Simulation summary

aqueous-phase hydrolysis of the Si-O linkage by H3O⁺ in the SiF3-OSi(OH)3 cluster representing SiO2, 2 further explicit waters, etchant at 1 mol/L, associative path | ωB97M-V/SMD//B3LYP-D4 (remark: this method missed its lab check; probably too high, as the hydronium must stay beside the bond) | overall free-energy barrier ΔG‡ (25 °C, largest climb from the reactants or any earlier minimum): 70.5 kJ mol⁻¹ | log₁₀(k_TST/s⁻¹) per bond (25 °C, [etchant] = 1 M): 0.4 | decimal logarithm of the second-order Eyring rate coefficient per bond in dm³ mol⁻¹ s⁻¹ at 25 °C and infinite dilution: 0.4
aqueous Si–N hydrolysis of the SiF3-NHSiH3 cluster model of SiN_x with water as the attacking species, 6 further explicit waters, in pure water, associative path | r2SCAN-D4/SMD//B3LYP-D4 (remark: this method missed its lab check; rough, as its top isn't a saddle; ωB97M-V's Si-N barriers are far below those from measured etch rates) | overall free-energy barrier ΔG‡ (25 °C, largest climb from the reactants or any earlier minimum): 24.2 kJ mol⁻¹ | base-10 logarithm of the per-bond Eyring rate (s⁻¹) in neat water at 25 °C: 8.5
reaction of the HF2⁻ anion with GeH(SiH3)2–OH (model compound for SiGe) that cleaves the Ge–O linkage in water, 3 further explicit waters, etchant at 1 mol/L, an alternative to the lowest path found, associative path | PBE0-D3(BJ)/SMD//B3LYP-D4 (remark: this method missed its lab check; rough, as a constrained structure stands in for a saddle) | overall free-energy barrier ΔG‡ (25 °C, largest climb from the reactants or any earlier minimum): 52.3 kJ mol⁻¹
Si(GeH3)(OH)2-GeH3 + H2O2 reaction in water (Si–Ge bond oxidation, cluster model of SiGe), 4 further explicit waters, etchant at 1 mol/L, multistep oxidation | ωB97M-V/C-PCM//B3LYP-D4 (remark: this method missed its lab check; ωB97M-V's barriers for Ge and SiGe are far above those from measured etch rates) | overall free-energy barrier ΔG‡ (25 °C, largest climb from the reactants or any earlier minimum): 83.3 kJ mol⁻¹ | log₁₀(k_TST/s⁻¹) per bond (25 °C, [etchant] = 1 M): -1.8
wet-etch reaction in which liquid water breaks the Si-Si bond of silicon modeled as a Si(SiH3)F2-SiH3 cluster, 4 further explicit waters, in pure water, associative path | DLPNO-CCSD(T)/CBS//B3LYP-D4 plus ωB97M-V/SMD solvation (remark: this method missed its lab check) | overall free-energy barrier ΔG‡ (25 °C, largest climb from the reactants or any earlier minimum): 89.4 kJ mol⁻¹ | base-10 logarithm of the per-bond Eyring rate (s⁻¹) in neat water at 25 °C: -2.9
the aqueous cleavage of the Si-Si bond of SiHF-Si on an edge of a ten-atom cage cut from silicon and capped with H, as on a (100) face (a cluster model of silicon) by acid hydrolysis with H3O⁺, 3 further explicit waters, etchant at 1 mol/L, associative path | LC-ωPBE-D3(BJ)/SMD//B3LYP-D4 (remark: this method missed its lab check; probably too high, as the hydronium must stay beside the bond) | overall free-energy barrier ΔG‡ (25 °C, largest climb from the reactants or any earlier minimum): 168.7 kJ mol⁻¹ | log₁₀(k_TST/s⁻¹) per bond (25 °C, [etchant] = 1 M): -16.8
reaction in which OH⁻ cleaves the Sn–N bond of SnF3-NHSn(OH)3, a model fragment of an oxidised tin nitride surface, in an aqueous medium, 3 further explicit waters, etchant at 1 mol/L, hydrolysis | PBE0-D3(BJ)/SMD//B3LYP-D4 (remark: this method missed its lab check; rough, as its top isn't a saddle; the metal has fewer neighbors than in many solids, so may react far more easily than its film; the metal may hold too few waters; ωB97M-V's barriers on metals are below measured ones; forms with a further bridge, which can be much lower, were left out) | overall free-energy barrier ΔG‡ (25 °C, largest climb from the reactants or any earlier minimum): 87.4 kJ mol⁻¹ | log₁₀(k_TST/s⁻¹) per bond (25 °C, [etchant] = 1 M): -2.5
the aqueous cleavage of the Si-N bond of Si(NH2)3-N(SiH3)2 (a cluster model of silicon nitride) by water (helped by H3PO4), 3 further explicit waters, etchant at 1 mol/L, an alternative to the lowest path found, associative path | ωB97M-V/C-PCM//B3LYP-D4 (remark: this method missed its lab check; ωB97M-V's Si-N barriers are far below those from measured etch rates) | overall free-energy barrier ΔG‡ (25 °C, largest climb from the reactants or any earlier minimum): 80.0 kJ mol⁻¹
the aqueous cleavage of the Si-O bond of Si(OH)2F-OSi(OH)3 (a cluster model of SiO2) by H3PO4, no further explicit waters, etchant at 1 mol/L, associative path | ωB97M-V/C-PCM//B3LYP-D4 (remark: this method missed its lab check) | overall free-energy barrier ΔG‡ (25 °C, largest climb from the reactants or any earlier minimum): 60.1 kJ mol⁻¹ | log₁₀(k_TST/s⁻¹) per bond (25 °C, [etchant] = 1 M): 2.3
silicon–oxygen bond rupture by HF together with a second HF in water for the Si(CH3)2(OH)–OSiH3 cluster representing a low-k organosilicate, 3 further explicit waters, etchant at 1 mol/L, its parts already together, an alternative to the lowest path found, direct path with no adduct | ωB97M-V/C-PCM//B3LYP-D4 (remark: this method missed its lab check) | overall free-energy barrier ΔG‡ (25 °C, largest climb from the reactants or any earlier minimum): 84.8 kJ mol⁻¹
Si-Si bond-breaking attack of HF2⁻(aq) on the Si(OH)3-SiF3 cluster model of silicon, 3 further explicit waters, etchant at 1 mol/L, associative path | PBE0-D3(BJ)/SMD//B3LYP-D4 (remark: this method missed its lab check) | overall free-energy barrier ΔG‡ (25 °C, largest climb from the reactants or any earlier minimum): 31.9 kJ mol⁻¹ | log₁₀(k_TST/s⁻¹) per bond (25 °C, [etchant] = 1 M): 7.2
aqueous etching of the B–O linkage of the cluster B(OH)F-OSi(OH)3, modelling borosilicate glass, by HF in combination with H3PO4, 3 further explicit waters, etchant at 1 mol/L, its parts already together, associative path | ωB97M-V/C-PCM//B3LYP-D4 (remark: this method missed its lab check; rough, as its top isn't a saddle) | overall free-energy barrier ΔG‡ (25 °C, largest climb from the reactants or any earlier minimum): 43.8 kJ mol⁻¹ | log₁₀(k_TST/s⁻¹) per bond (25 °C, [preassociated etchant] = 1 M): 5.1
Si–F bond cleavage in Si(OH)3-F via acid hydrolysis with H3O⁺ in water, no further explicit waters, etchant at 1 mol/L, associative path | DLPNO-CCSD(T)/CBS//B3LYP-D4 plus ωB97M-V/SMD solvation (remark: this method missed its lab check; with so few waters the barrier may be far off) | overall free-energy barrier ΔG‡ (25 °C, largest climb from the reactants or any earlier minimum): 153.4 kJ mol⁻¹ | log₁₀(k_TST/s⁻¹) per bond (25 °C, [etchant] = 1 M): -14.1
F⁻-mediated splitting of Sc(OH)F(H2O)-OSc(OH)2(H2O) (Sc2O3 model cluster) at its Sc–O bond under aqueous conditions, 3 further explicit waters, etchant at 1 mol/L, a path on which the metal first binds the new group | r2SCAN-D4/SMD//B3LYP-D4 (remark: this method missed its lab check; the metal has fewer neighbors than in many solids, so may react far more easily than its film; the metal may hold too few waters; ωB97M-V's barriers on metals are below measured ones; forms with a further bridge, which can be much lower, were left out) | overall free-energy barrier ΔG‡ (25 °C, largest climb from the reactants or any earlier minimum): 40.3 kJ mol⁻¹ | log₁₀(k_TST/s⁻¹) per bond (25 °C, [etchant] = 1 M): 5.7
Ge(GeH3)2(OH)-GeH3 germanium cluster model with its Ge-Ge bond oxidized by H2O2 and NH3 in aqueous solution, 3 further explicit waters, etchant at 1 mol/L, its parts already together, an alternative to the lowest path found, one-step oxidation | ωB97M-V/SMD//B3LYP-D4 (remark: this method missed its lab check; ωB97M-V's barriers for Ge and SiGe are far above those from measured etch rates) | overall free-energy barrier ΔG‡ (25 °C, largest climb from the reactants or any earlier minimum): 111.3 kJ mol⁻¹
aqueous-phase Al–N bond scission by HF + H3O⁺ in the AlN model cluster Al(OH)F(H2O)-NHAl(OH)2(H2O), 3 further explicit waters, etchant at 1 mol/L, its parts already together, a path on which the metal first binds the new group | r2SCAN-D4/SMD//B3LYP-D4 (remark: this method missed its lab check; the metal has fewer neighbors than in many solids, so may react far more easily than its film; the metal may hold too few waters; ωB97M-V's barriers on metals are below measured ones; forms with a further bridge, which can be much lower, were left out) | overall free-energy barrier ΔG‡ (25 °C, largest climb from the reactants or any earlier minimum): 53.4 kJ mol⁻¹ | log₁₀(k_TST/s⁻¹) per bond (25 °C, [preassociated etchant] = 1 M): 3.4